Mn1 Pt6 Sn1 in P4/mmm; r²SCAN with spin–orbit coupling; MAE per unit volume 2.40 MJ/m³; magnetic anisotropy energy (MAE) 1.9 meV per magnetic atom; magnetic anisotropy field H$_K$ 13 T; hardness parameter κ 3.71; BH_max limit 44 kJ/m³; magnetization due to electron spin 0.47 T
SnO in P212121, 119Sn Mössbauer spectrum; r2SCAN; average Mössbauer isomer shift (IS) referenced to CaSnO$_3$ or SnO$_2$ 2.63 mm/s
Fe1 Sc1 Si1 in I4/mmm; r2SCAN; ΔE$_f$ -0.57 eV per atom
Ti2Cr2AlC3 in P63/mmc; r2SCAN; electronic density of states at the Fermi level N(E$_F$) 0.20 per eV per atom
NiRh3Ge in Cmcm; r2SCAN; electron occupation of the 4p subshell per germanium atom 2.8; occupied Ge 4p band center relative to the Fermi level -4.80 eV
As2 Fe1 Mn3 in Ibam; r2SCAN; iron electric field gradient (V$_{zz}$) -2.33 ×10²¹ V/m²; Fe quadrupolar asymmetry parameter η$_Q$ 0.76; arsenic electric field gradient (V$_{zz}$) -0.64 ×10²¹ V/m²; As quadrupolar asymmetry parameter η$_Q$ 0.55; absolute value of the nuclear quadrupole coupling constant of arsenic 4.81 MHz; position of the highest-frequency peak in the arsenic NQR spectrum 2.52 MHz
Al8 Fe4 Np1 in I4/mmm; r2SCAN; imaginary part of the interband dielectric function at 3 eV 16; imaginary part of the interband dielectric function at 5 eV 12
Ag4 F6 Mg1 in P4/mnc; r2SCAN; silver electric field gradient (V$_{zz}$) -4.89 ×10²¹ V/m²; Ag quadrupolar asymmetry parameter η$_Q$ 0.56; magnesium electric field gradient (V$_{zz}$) -0.79 ×10²¹ V/m²; Mg quadrupolar asymmetry parameter η$_Q$ 0.00; absolute value of the nuclear quadrupole coupling constant of magnesium 3.79 MHz; position of the highest-frequency peak in the magnesium NQR spectrum 1.14 MHz
Ni3 Rh4 in Immm; r2SCAN; V/N 12.7 A^3/atom
Fr2 I6 Na1 Pu1 in Fm$\bar{3}$m; r²SCAN+rVV10 shifted to the HSE06 gap; refractive index in the long-wavelength limit 1.82; ε$_∞$ 3.32; refractive index n (λ = 589 nm) 1.86; Abbe number 28; optical absorption edge at 1 μm⁻¹ (direct transitions only) 3.37 eV; calculated E$_{onset}$ − E$_g$ 0.37 eV
Ca2 In8 Ni1 in P4/mmm; r2SCAN; product of resistivity and electron mean free path along the least favourable axis 19.7 ×10⁻¹⁶ Ω m²
Nb2 Ta1 Ti1 in P4/mmm; r2SCAN; abs(m$_{spin}$) on Ti (SOC) 0.87 Bohr magnetons
Al5 Pt3 Sr1 in Cmcm; r2SCAN; strontium electric field gradient (V$_{zz}$) 1.55 ×10²¹ V/m²; Sr quadrupolar asymmetry parameter η$_Q$ 0.36; absolute value of the nuclear quadrupole coupling constant of strontium 11.4 MHz; position of the highest-frequency peak in the strontium NQR spectrum 1.88 MHz
Ge2 Mg4 Pt1 Rh1 in P$\bar{6}$m2; r2SCAN; electron occupation of the 4p subshell per germanium atom 3.6; occupied Ge 4p band center relative to the Fermi level -3.62 eV
Cr2 Cs6 O7 in P2$_1$/c; r²SCAN+U shifted to the HSE06 gap; refractive index at 589 nm for light polarized along b 1.83; refractive index at 589 nm nearly normal to the ab plane 1.84; refractive index at 589 nm in a direction 4° from the a axis 1.86
K3La3TiS8 in R-3m; r²SCAN with spin–orbit coupling; spin-orbit-induced spin splitting in the valence band 0.00 meV; spin-splitting coefficient α$_{VB}$ 0.00 eV Å; conduction band spin-splitting energy 0.00 meV; spin-splitting coefficient α for conduction electrons 0.00 eV Å